Compound; Symmetry; Functional; Result
In2Pd2Ba; No. 139; r2SCAN meta-GGA; "unscreened plasma energy of free electrons 4.57 eV; least unscreened plasma energy over polarisations 4.05 eV; lowest plasmon 9.49 eV; plasmonic quality −ε1/ε2 at 633 nm 1.4; sunlight absorbed by an opaque piece 36 %; daylight through a 10 nm film 54 %"
Rh3YB2; No. 191; r2SCAN meta-GGA; "unscreened plasma energy of free electrons 4.89 eV; least unscreened plasma energy over polarisations 2.93 eV; lowest plasmon 12.69 eV; plasmonic quality −ε1/ε2 at 633 nm 0.14; sunlight absorbed by an opaque piece 40 %; daylight through a 10 nm film 30 %"
Li2Pd3Al; P-3m1; r2SCAN meta-GGA; "unscreened plasma energy of free electrons 5.46 eV; least unscreened plasma energy over polarisations 5.13 eV; plasmonic quality −ε1/ε2 at 633 nm 0.75; sunlight absorbed by an opaque piece 30 %; daylight through a 10 nm film 30 %; width of hyperbolic range 0.00 eV"
Hf6AuSb2; P-62m; r2SCAN meta-GGA; "unscreened plasma energy of free electrons 3.20 eV; least unscreened plasma energy over polarisations 1.55 eV; lowest plasmon 17.28 eV; plasmonic quality −ε1/ε2 at 633 nm 0.04; sunlight absorbed by an opaque piece 45 %; daylight through a 10 nm film 23 %"
Ga4Ag8La; No. 139; r2SCAN meta-GGA; "unscreened plasma energy of free electrons 5.01 eV; least unscreened plasma energy over polarisations 4.50 eV; lowest plasmon 10.11 eV; plasmonic quality −ε1/ε2 at 633 nm 0.72; sunlight absorbed by an opaque piece 30 %; daylight through a 10 nm film 25 %"
Mg5Zn2Ga5; C2/m; r2SCAN meta-GGA; "unscreened plasma energy of free electrons 6.65 eV; least unscreened plasma energy over polarisations 6.46 eV; lowest plasmon 13.09 eV; plasmonic quality −ε1/ε2 at 633 nm 0.66; sunlight absorbed by an opaque piece 21 %; daylight through a 10 nm film 12 %"
Zn2IrMg; No. 225; r2SCAN meta-GGA; "unscreened plasma energy of free electrons 7.27 eV; lowest plasmon 12.83 eV; plasmonic quality −ε1/ε2 at 633 nm 0.54; sunlight absorbed by an opaque piece 31 %; daylight through a 10 nm film 33 %; mean interband ε2 from 800 to 2500 nm 20"
ZrScBa2Se6; No. 225; r2SCAN+rVV10; "unscreened plasma energy of free electrons 2.29 eV; lowest plasmon 0.87 eV; width of clear window above plasmon 0.51 eV; sunlight absorbed by an opaque piece 70 %; daylight through a 10 nm film 53 %; mean interband ε2 from 800 to 2500 nm 1.1"
Rh2La2O7; No. 227; r2SCAN meta-GGA; "unscreened plasma energy of free electrons 1.46 eV; lowest plasmon 1.09 eV; width of clear window above plasmon 0.00 eV; sunlight absorbed by an opaque piece 74 %; daylight through a 10 nm film 68 %; mean interband ε2 from 800 to 2500 nm 5.0"
Ga3Zn4AgLa2; No. 115; r2SCAN meta-GGA; "unscreened plasma energy of free electrons 4.53 eV; least unscreened plasma energy over polarisations 4.20 eV; lowest plasmon 12.93 eV; sunlight absorbed by an opaque piece 40 %; daylight through a 10 nm film 22 %; width of hyperbolic range 0.00 eV"
GaPd4La2P3; No. 115; r2SCAN meta-GGA; "unscreened plasma energy of free electrons 4.00 eV; least unscreened plasma energy over polarisations 3.24 eV; lowest plasmon 13.97 eV; plasmonic quality −ε1/ε2 at 633 nm 0.10; sunlight absorbed by an opaque piece 48 %; daylight through a 10 nm film 38 %"
In3Zn2Ba3; No. 63; r2SCAN meta-GGA; "unscreened plasma energy of free electrons 2.32 eV; least unscreened plasma energy over polarisations 1.95 eV; lowest plasmon 10.00 eV; sunlight absorbed by an opaque piece 46 %; daylight through a 10 nm film 26 %; width of hyperbolic range 0.00 eV"
Mg4AgIn7; C2/m; r2SCAN meta-GGA; "unscreened plasma energy of free electrons 7.16 eV; least unscreened plasma energy over polarisations 6.76 eV; lowest plasmon 11.34 eV; plasmonic quality −ε1/ε2 at 633 nm 1.6; sunlight absorbed by an opaque piece 13 %; daylight through a 10 nm film 14 %"
Zn5Pt6Ge; No. 71; r2SCAN meta-GGA; "unscreened plasma energy of free electrons 6.75 eV; least unscreened plasma energy over polarisations 5.34 eV; lowest plasmon 18.45 eV; plasmonic quality −ε1/ε2 at 633 nm 0.62; sunlight absorbed by an opaque piece 32 %; daylight through a 10 nm film 39 %"
NiPdPtAu; P4mm; r2SCAN meta-GGA; "unscreened plasma energy of free electrons 6.22 eV; least unscreened plasma energy over polarisations 5.66 eV; plasmonic quality −ε1/ε2 at 633 nm 0.71; sunlight absorbed by an opaque piece 29 %; daylight through a 10 nm film 23 %; width of hyperbolic range 0.00 eV"
Zn8Ir4Sc; No. 139; r2SCAN meta-GGA; "unscreened plasma energy of free electrons 5.29 eV; least unscreened plasma energy over polarisations 4.60 eV; lowest plasmon 13.76 eV; plasmonic quality −ε1/ε2 at 633 nm 0.41; sunlight absorbed by an opaque piece 39 %; daylight through a 10 nm film 45 %"